First-principles data

formula; case; functional; closest bonding distance of adsorbate Zn to surface Ti [Å]; largest Δd(Zn-C) on adsorption [Å]
ZnMe2 adsorbed on bare anatase TiO2(101); coverage 0.86 per nm², intact; r2SCAN+rVV10; 3.22; 0.031